| formula | symmetry | theory | atomic volume [Å³/atom] |
|---|---|---|---|
| ScAlGe | Cmcm, No. 63 | r2SCAN meta-GGA | 17.9 |